Formula, Case, Theory, Remark, Mean H Born charge Z* parallel to a [e], Mean H BEC along b [e], Mean Z*cc(H) [e]
perovskite-type BaTiO3 incorporating 1 Y on the Ti sublattice and 1 H in the interstices per 8 formula units, "minimum-energy configuration among those sampled, fully optimized, P1 symmetry, a ≤ b ≤ c in pseudocubic notation", PBEsol on r²SCAN+rVV10 geometries, not checked against measurements, 0.41, 0.94, 0.39